First-principles data

At the r2SCAN+rVV10 level, a 0°-aligned (parallel) bilayer of MgBr2 on its sliding path from AbC–AbC to AbC–BcA stacking (anion positions in capital letters, lowest atomic plane first) shows a lattice parameter fixed to that of the isolated monolayer of 3.821 Å.
According to RPBE on PBEsol geometries, interstitial Nb at the 1/2⟨111⟩ edge dislocation in Nb (Im-3m) (Burgers vector 1/2⟨111⟩, line along ⟨112⟩, glide plane (110), one defect per 8.0 Å of line) (remark: the same calculation in r2SCAN missed its lab check in other metals; may not be converged with the cell's size) has a defect–dislocation interaction energy, with attraction counted as positive of 3.19 eV.
According to DD-PBE0 on HSE06 geometries, N on O's site next to a vacancy of Al in θ-Al2O3 (C2/m) (charge +1, spin 1/2, on the Al site with 4 O at a mean 1.77 Å and the O site with 3 Al at a mean 1.83 Å, about C1 symmetry, nucleus: O with 3 Al at 1.76 to 1.89 Å, 2.48 Å from the atom with the most spin) has a ¹⁷O isotropic hyperfine coupling constant of -4.83 MHz, an anisotropic ¹⁷O hyperfine coupling constant b (A∥ = a + 2b) of -1.90 MHz, a ¹⁷O quadrupolar coupling constant CQ of 3.03 MHz and a Voronoi atomic spin population ρ of 0.008 electrons.
According to TASK, defect complex of C_O and H near the interface of amorphous SiO2 on amorphous InGaZnO4 (d_int = 2.2 Å (in a-InGaZnO4, from interface #2)) (remark: one site in one model; a metastable level in HSE06; the glass itself may hold the carrier; the same calculation in HSE06 missed its lab check) has a (0/-1) charge transition level above the VBM of amorphous InGaZnO4 of 1.57 eV.
At the PBEsol on HSE06 geometries level, Cu incorporated on the Ga sublattice in GaP (charge 0, spin 1, about C3v symmetry, nucleus: P with 1 Cu at 2.27 Å and 3 Ga at 2.34 Å, 2.27 Å from the atom with the most spin) (remark: sensitive to the k-mesh; rough, as it's sensitive to the k-mesh; the isotropic part lacks core polarization; in a test radical the isotropic part was over 25% off the all-electron value) shows an isotropic ³¹P hyperfine coupling constant of -2.00 MHz and an anisotropic part of the ³¹P hyperfine tensor, (A∥ − a_iso)/2 of -4.57 MHz.
At the rev-vdW-DF2 level, an ordered monolayer of the carboxylic acid C7H5F9O2 (R-COOH → RCOO* + ½ H2, R = 1H,1H,2H,2H-perfluorohexyl) on Ru(0001) (clean surface) (areal density 2.27 nm⁻², 1-molecule supercell) shows a number of gauche defects in the chains of 0 per cell, a mean molecule–substrate bond count of 2 per molecule and an average distance from the adsorbate's O to the surface Ru atoms it is bonded to of 2.09 Å.
At the ωB97M-V/SMD//B3LYP-D4 level, the aqueous cleavage of the Hf-O bond of Hf(OH)3-OY(OH)2(H2O) (a cluster model of doped or mixed HfO2) by F⁻ (3 added explicit waters, c(etchant) = 1 mol/L, via initial addition of the new group to the metal) (remark: this method missed its lab check; the metal has fewer neighbors than in many solids, so may react far more easily than its film; the metal may hold too few waters; ωB97M-V's barriers on metals are below measured ones; forms with a further bridge, which can be much lower, were left out) shows a Gibbs free energy barrier at 25 °C (largest rise from the reactants or any preceding minimum) of 52.8 kJ mol⁻¹ and a base-10 logarithm of the per-bond Eyring rate in s⁻¹ at 25 °C and an etchant concentration of 1 mol L⁻¹ of 3.5.
According to DD-PBE0 on HSE06 geometries, Ti on B's site in BN (F-43m) (charge 0, spin 1/2, about D2d symmetry) has a net spin magnetization summed over all B sites of 0.08 electrons, a net spin magnetization summed over all N sites of 0.08 electrons and a net spin magnetization summed over all Ti sites of 0.84 electrons.